- NiGeO3 in #148: r²SCAN+U calculated energy gap 3.7 eV